Calculated properties

## ScZr2GaC (space group No. 123)
DFT-r2SCAN results
reflectivity (450 nm): 58 %
reflectivity (550 nm): 54 %
reflectivity (633 nm): 48 %
reflectivity (650 nm): 47 %